In3P2As (space group I-4m2), (100) surface, 4.2 Å film by PBE+D4 (remark: doubtful: it includes the strain energy of another functional's geometry) → surface energy 0.6 J/m2
CuAu-ordered GaInSb2 by MACE-MPA-0 (machine-learned potential) → highest zone-centre vibration of the computed cell 191.6 cm⁻¹, energy of mixing from InSb and GaSb in the F-43m structure 6.691 meV/atom
ScLuP2 (space group P4/mmm, #123) by PBE → lattice constant a 3.833 Å, lattice constant c 5.420 Å, density 5.879 g/cm³, mean distance to the nearest neighbour 2.710 Å, shortest distance between two atoms 2.710 Å
NbSSe (space group P63mc, #186), ultrathin sheet, 4-layer-thick film by PBE+D3(BJ) → cleavage energy 0.6 J/m2
In2Sc5N7 (space group C2/m) by TPSS (remark: doubtful: it includes the strain energy of another functional's geometry) → formation energy -1.3 eV/atom
RbFe2As2 (space group I4/mmm), (101) surface, 10.7 Å film by PBEsol → work function 4.0 eV
tungsten monophosphide (space group P-6m2, #187), (11-20) slab, film 8.0 angstroms in thickness by PW91 → work function 4.7 eV
Pt3Al (space group I4/mcm), neutral Al vacancy, 32-atom cell by r²SCAN → mean outward shift of the defect site's first shell of neighbours -0.021 Å, largest shift of a host atom 0.051 Å